Computed values

When the etch step (*N)2(*NH)Sn(NH2) + HF(g) + H2O(g) → (*N)2(*NH)SnF + H2O(g) + NH3(g) (HF replacing NH2, with H2O as the proton's relay; Sn in place of the reacting Si atom) on NH2/NH-terminated β-Si3N4(0001) (6.0 NH2/nm², 6.0 NH/nm²) (cell area 1.50 nm²) is calculated with transition-state theory on HSE06-D3(BJ)//r²SCAN+rVV10 with a ωB97M-V cluster correction (remark: r2SCAN+rVV10 missed its lab check on barriers; the products lie above the transition state), the log10 of the rate constant of crossing the barrier in s⁻¹ (from an intermediate, 25 °C) is 6.8, the log10 of the rate constant of crossing the barrier in s⁻¹ (from an intermediate, 250 °C) is 9.3 and the log10 of the rate constant of crossing the barrier in s⁻¹ (from an intermediate, 600 °C) is 10.6.
When the reaction GeH3* → GeH2* + H* (decomposition of an adsorbed fragment; the group's H moves to a surface Si atom that is bonded to its site, and its Ge atom bonds to a surface Si atom that is bonded to its site) at neighbouring atoms of two dimers in one row (Si-GeH3 and Si-H) on otherwise clean Si(001)-(2×1) surface (2.36 nm² supercell) is calculated with transition-state theory on HSE06-D3(BJ)//r²SCAN+rVV10 (remark: r2SCAN+rVV10 missed its lab check on barriers; a state with two lone dangling bonds may have a lower, spin-polarized form; the path was followed in a higher electronic state), the log10 of the rate constant of crossing the barrier in s⁻¹ (400 °C) is 8.8, the log10 of the rate constant of crossing the barrier in s⁻¹ (600 °C) is 9.6, the log10 of the rate constant of crossing the barrier in s⁻¹ (800 °C) is 10.1 and the log10 of the rate constant of crossing the barrier in s⁻¹ (1000 °C) is 10.4.
We ran transition-state theory on r²SCAN+rVV10 on the reaction O-H* + HfCl4 → O-HfCl3* + HCl (first ligand exchange) on hydroxylated α-Al2O3(1-102), with 4.1 terminal OH and 4.1 bridging OH per nm² (1.22 nm² supercell) (remark: this method missed its lab check on barriers; the products lie above the transition state) and found that its log10 of the rate constant of crossing the barrier in s⁻¹ (from an intermediate, 100 °C) is -7.7, its log10 of the rate constant of crossing the barrier in s⁻¹ (from an intermediate, 200 °C) is -3.1, its log10 of the rate constant of crossing the barrier in s⁻¹ (from an intermediate, 300 °C) is -0.1 and its log10 of the rate constant of crossing the barrier in s⁻¹ (from an intermediate, 400 °C) is 2.0.
We ran transition-state theory on r²SCAN+rVV10 on the reaction N-H* + AlCl3 → N-AlCl2* + HCl (first ligand exchange) on NH2-terminated α-cristobalite SiO2(101) surface (4.9 groups per nm²) (1.63 nm² supercell) (remark: this method missed its lab check on barriers; a higher saddle may lie on the way; the products lie above the transition state; the surface is metastable, as it has a lower form) and found that its log10 of the rate constant of crossing the barrier in s⁻¹ (from the adsorbed state, 100 °C) is -2.5, its log10 of the rate constant of crossing the barrier in s⁻¹ (from the adsorbed state, 200 °C) is 0.5, its log10 of the rate constant of crossing the barrier in s⁻¹ (from the adsorbed state, 300 °C) is 2.5 and its log10 of the rate constant of crossing the barrier in s⁻¹ (from the adsorbed state, 400 °C) is 3.8.
When the reaction N-H* + HfCl4 → N-HfCl3* + HCl (first ligand exchange) on aminated monoclinic HfO2(001), with 3.8 bridging NH2 and 3.8 bridging OH per nm² (1.06 nm² supercell) is calculated with transition-state theory on HSE06-D3(BJ)//r²SCAN+rVV10 (remark: r2SCAN+rVV10 missed its lab check on barriers; other bonds change too; the products lie above the transition state), the log10 of the rate constant of crossing the barrier in s⁻¹ (from the adsorbed state, 100 °C) is -11.1, the log10 of the rate constant of crossing the barrier in s⁻¹ (from the adsorbed state, 200 °C) is -6.0, the log10 of the rate constant of crossing the barrier in s⁻¹ (from the adsorbed state, 300 °C) is -2.7 and the log10 of the rate constant of crossing the barrier in s⁻¹ (from the adsorbed state, 400 °C) is -0.4.
When the reaction O-H* + ZrCp(NMe2)3 → O-Zr(C5H5)(NMe2)2* + HNMe2 (first ligand exchange) on hydroxylated wurtzite ZnO(0001), with 5.6 bridging OH per nm² (1.08 nm² cell) is calculated with transition-state theory on rev-vdW-DF2//r²SCAN+rVV10 (remark: r2SCAN+rVV10 missed its lab check on barriers; other bonds change too; the polar slab has an unscreened field), the log10 of the rate constant of crossing the barrier in s⁻¹ (from the adsorbed state, 100 °C) is 10.1, the log10 of the rate constant of crossing the barrier in s⁻¹ (from the adsorbed state, 200 °C) is 10.6, the log10 of the rate constant of crossing the barrier in s⁻¹ (from the adsorbed state, 300 °C) is 11.0 and the log10 of the rate constant of crossing the barrier in s⁻¹ (from the adsorbed state, 400 °C) is 11.2.
When the reaction H* + H* → H2(g) (recombinative desorption) at the two atoms of one dimer (Si-H and Si-H) on otherwise clean Si(001)-2×1 with one Ge atom substituted at the nearest equivalent top-layer site that is not bonded to the site (2.36 nm² supercell) is calculated with transition-state theory on rev-vdW-DF2//r²SCAN+rVV10 (remark: r2SCAN+rVV10 missed its lab check on barriers), the log10 of the rate constant of crossing the barrier in s⁻¹ (400 °C) is -3.3, the log10 of the rate constant of crossing the barrier in s⁻¹ (600 °C) is 0.6, the log10 of the rate constant of crossing the barrier in s⁻¹ (800 °C) is 3.0 and the log10 of the rate constant of crossing the barrier in s⁻¹ (1000 °C) is 4.7.
We ran transition-state theory on ωB97M-V//r²SCAN+rVV10 on the reaction H* + H* → H2(g) (recombinative desorption) at two neighbouring top atoms (Si-H and Si-H) on H-passivated 4H-SiC(0001) (0.98 nm² supercell) (remark: r2SCAN+rVV10 missed its lab check on barriers; a spin crossing wasn't calculated) and found that its log10 of the rate constant of crossing the barrier in s⁻¹ (1100 °C) is 2.1, its log10 of the rate constant of crossing the barrier in s⁻¹ (1350 °C) is 4.2 and its log10 of the rate constant of crossing the barrier in s⁻¹ (1600 °C) is 5.7.